First-principles data

We ran HSE06 ΔSCF on r2SCAN+rVV10 geometries on a C atom (in C5H2F6O2; bonded to 2 C and O) of reacted hexafluoroacetylacetone (enol) (turned into C6H5F6O2 (with CH3 from the slab, on Si)) on amorphous SiO2 with 4.1 Si-CH3 groups/nm² (adsorbate coverage of 0.69 per nm²) (remark: not checked against measurements; one small patch, and a learned potential made the glass; other products may be lower) and found that its C 1s binding energy shift relative to C bonded to O and 2 C in gas-phase Hhfac (heavy-atom neighbors at 1.31, 1.36 and 1.52 Å) is -2.33 eV.
We ran HSE06 ΔSCF on r2SCAN+rVV10 geometries on a C atom (bonded to 2 H, O and C; one of 3 alike) of intact adsorbed (3-aminopropyl)triethoxysilane on (-111)-oriented monoclinic HfO2 after surface hydroxylation (2.3 × 10¹⁴ terminal and 2.3 × 10¹⁴ bridging OH groups/cm²) (adsorbate coverage of 0.76 per nm²) (remark: not checked against measurements; partly dissociated, with a bond stretched by over 18%; a bond of the surface opens) and found that its core-level C 1s binding-energy shift (relative to C bonded to 2 H, O and C in gaseous APTES) is -0.71 eV.
We ran r2SCAN ΔSCF on r2SCAN+rVV10 geometries on a C atom (bonded to H, 2 C and Ru, and to Ru of the surface) of intact adsorbed (benzene)(1,3-cyclohexadiene)ruthenium on Ru(0001) slab with an ordered (2×2) overlayer of O adatoms in threefold hcp positions (¼ monolayer) (adsorbate coverage of 0.99 per nm²) (remark: not checked against measurements) and found that its core-level C 1s binding-energy shift (relative to C bonded to H, 2 C and Ru in gaseous Ru(C6H6)(chd), 1.42, 1.43 and 2.13 Å from its heavy neighbours, after adding the adsorbate-free surface's work function) is -0.17 eV, its initial-state part of the C 1s shift (relative to C bonded to H, 2 C and Ru in gaseous Ru(C6H6)(chd), 1.42, 1.43 and 2.13 Å from its heavy neighbours, after adding the adsorbate-free surface's work function) is 1.92 eV and its final-state (screening) part of the C 1s shift (relative to C bonded to H, 2 C and Ru in gaseous Ru(C6H6)(chd), 1.42, 1.43 and 2.13 Å from its heavy neighbours, after adding the adsorbate-free surface's work function) is -2.09 eV.
When a C atom (bonded to 3 H and C) of intact adsorbed BuNH2 on Mo(110), with half a layer of O in threefold hollows (2×1) (coverage 0.89 per nm²) is calculated with r2SCAN ΔSCF on r2SCAN+rVV10 geometries (remark: not checked against measurements; the hole is probably overscreened in this small cell), the core-level C 1s binding-energy shift (relative to C bonded to 3 H and C in gaseous BuNH2, after adding the adsorbate-free surface's work function) is -0.71 eV and the final-state (screening) part of the C 1s shift (relative to C bonded to 3 H and C in gaseous BuNH2, after adding the adsorbate-free surface's work function) is -1.65 eV.
When a C atom (in CH3Zn; bonded to 3 H and Zn) of reacted ZnMe2 (split into CH3Zn (on Si) and CH3 (on Si)) on Si(100)-(2×1), with one H on each dimer atom (coverage 0.85 per nm²) is calculated with r2SCAN ΔSCF on r2SCAN+rVV10 geometries (remark: not checked against measurements; other products may be lower; a charge-transfer final state, so the main line may lie higher), the core-level C 1s binding-energy shift (relative to C bonded to 3 H and Zn in gaseous ZnMe2) is -1.02 eV and the final-state (screening) part of the C 1s shift (relative to C bonded to 3 H and Zn in gaseous ZnMe2) is -1.53 eV.
We ran PBEsol ΔSCF on r2SCAN geometries on the complex formed by the O self-interstitial and C on the Al site in alpha-Al2O3 (R-3c, #167) (charge -1, atom: C with 3 O at 1.17 to 1.41 Å, part of the defect) (remark: such values missed their lab check; less sure, as charge may have moved towards the hole) and found that its C 1s core-level binding energy shift relative to substitutional C on the Al site in charge state +1 is -2.82 eV.